First-principles data

Compound, System, Method, Remark, "Trap energy above the o-Hf0.5Zr0.5O2 valence band maximum, +2/0 transition [eV]"
O vacancy near the interface of orthorhombic Hf0.5Zr0.5O2(100) on amorphous SiO2, "distance to interface 1 = 5.7 Å, in a-SiO2, Si coordination number 2", DFT (r2SCAN), one site in one model; includes a wider rearrangement of the stack; not converged with the cell's size; the same calculation in HSE06 missed its lab check, 2.46